Simulation summary

Calculations on ZrTaSi4 (Amm2) with SevenNet-l3i5 (machine-learned potential) yield a K_0 of 155 GPa.

With PET-MAD-S 1.6+D3(BJ) (machine-learned potential), we obtain for Hg6SeSTe4 (C222, orthorhombic) a K_0 of 44 GPa.